First-principles data

compound	system	functional	average Bader charge of B [e]	average Bader charge of Hf [e]	average Bader charge of O [e]
orthorhombic antipolar HfO2 (space group No. 61, Pbca) containing boron on 12.5% of its cation sites and charge-balancing oxygen vacancies on 3.12% of its O sites	fully relaxed, single Hf28B4O62 SQS	r2SCAN+rVV10	2.42	2.73	-1.39